DFT results

## Rb$_{2}$TlNpO$_{6}$ [I4/mmm, no. 139]
r²SCAN results
E above hull: 40 meV per atom
cohesive energy per atom: 4.55 eV per atom
ρ$_{calc}$: 7.09 g/cc
formation energy with SOC: -2.077 eV per atom

## YAu$_{2}$Al$_{3}$ [C2/m, no. 12]
r²SCAN results
atomic volume: 18.9 Å^3/atom

## InVTe$_{3}$ [P2$_{1}$/m, no. 11]
HSE results
calculated direct band gap: 0.81 eV

## CoNiIr [C2/m, no. 12]
r²SCAN results
atomic volume: 12.1 Å^3/atom

## Ba3GeN [C2/m]
r2SCAN+rVV10 results
mean Ba Bader volume: 31.5 Å³
mean Ge Bader volume: 49.4 Å³
mean N Bader volume: 20.8 Å³

## C4H4ILiO5 [P21/c]
r2SCAN+rVV10 results
elastic stiffness C46: 0.2 GPa

## Ca$_{4}$S$_{3}$ [R$\bar{3}$m, no. 166]
r2SCAN+rVV10 results
elastic stiffness C11: 91.8 GPa
elastic stiffness C12: 27.3 GPa
elastic stiffness C13: 24.7 GPa
elastic stiffness C33: 93.6 GPa
elastic stiffness C44: 23.3 GPa
elastic stiffness C14: 0.5 GPa

## Zn$_{13}$Al$_{16}$ [I$\bar{4}$3m, no. 217]
r²SCAN results
remark: metallic, and in good metals electrons carry most of the heat
Pugh's ratio B/G: 3.30
longitudinal sound velocity: 4.97 km s⁻¹
v$_{t}$: 2.31 km s⁻¹
average elastic wave velocity v$_{m}$: 2.60 km s⁻¹
Debye temperature: 308 K
κ$_{min}$: 0.84 W/m-K

## Cs$_{2}$MoI$_{2}$Cl$_{4}$ [I4/mmm, no. 139]
r2SCAN+U+rVV10 shifted to the HSE06 gap results
n(E ⊥ c) at 589 nm: 2.05
refractive index for 589 nm light polarised parallel to the c-axis: 2.20

## Co$_{2}$NiZn$_{8}$ [Immm, no. 71]
r²SCAN results
nearest-neighbour Ni–Zn distance: 2.46 angstrom
nearest-neighbour Co–Zn distance: 2.50 angstrom
d$_{NN}$(Zn–Zn): 2.52 angstrom

## Sr$_{2}$Ni$_{4}$GaGe$_{3}$ [P$\bar{4}$m2, no. 115]
r²SCAN results
compression modulus: 94 GPa

## Ba3Zn2Sn3 [Cmcm]
r²SCAN results
mean Ba Bader volume: 30.0 Å³
mean Zn Bader volume: 23.1 Å³
mean Sn Bader volume: 38.9 Å³